When a free-standing (100) nanofilm (thickness 0.69 nm) of tetragonal NbAs (niobium arsenide) in #109 (4 atomic layers, with 2.4 O atoms/nm² adsorbed in an ordered layer on the top face, 300 K, current along [001]) is calculated with RPBE on rescaled r2SCAN geometries (remark: not checked against measurements; a slightly lower magnetic state may exist; for the clean film: a slightly lower magnetic state may exist), the ballistic conductance ratio G/G_clean (same crystallographic direction) is 0.625.